Simulation summary

## methylated amorphous SiO2 (a model of SiOCH), with 2.8 Si-CH3 and 1.4 OH per nm², (tert-butylimido)tris(dimethylamido)tantalum adsorbed on a full inhibitor layer of (dimethylamino)trimethylsilane (bound by SiMe3(NMe2) + H* → SiC3H9* + C2H7N; 0.7 per nm²), 1.45 nm² cell
transition-state theory on HSE06-D3(BJ)//r²SCAN+rVV10 results
remark: not checked against measurements; one patch of a glass that a learned potential made; the slab may have a lower form; with estimated vibrations
Arrhenius activation energy of molecular desorption at 250 °C: 0.98 eV
base-10 logarithm of the rate constant for desorption of the intact molecule in s⁻¹ at 150 °C: 8.1
base-10 logarithm of the rate constant for desorption of the intact molecule in s⁻¹ at 250 °C: 10.4
base-10 logarithm of the rate constant for desorption of the intact molecule in s⁻¹ at 350 °C: 11.9